Calculated properties

compound & case & theory & remark & theoretical gap between filled and empty levels [eV] \\
\hline
cubic antiperovskite Ca$_{3}$GeO & carbon substituting for oxygen ($\mathrm{C_{O}}$), 1 in every 8 substituted & PBEsol+D3 & doubtful: the moment doesn't fit the electron count, so bands are partly filled on this k-mesh & 0.000 \\